DFT results

At the HSE06 ΔSCF level, the mean line of the regular Ge atoms inside the Ge in a stack of GeO<sub>2</sub>/Ge(111) (remark: one small model of the interface) shows a difference of the Ge 2p binding energy from that of gaseous GeH4 (the solid's counted from the valence band maximum of Ge, and the gas's from the vacuum level) of -7.52 eV.